Li₂CdSnSe₂Te₂ in C2, monoclinic | HSE06 | heat of formation -0.79 eV/atom